First-principles data

| compound | symmetry | case | method | remark | surface energy [J/m2] |
|---|---|---|---|---|---|
| ZnAgAu₂ | No. 166 | (11-20) slab, film thickness 8.6 Å | HSE06 | doubtful: it includes the strain energy of another functional's geometry | 0.88 |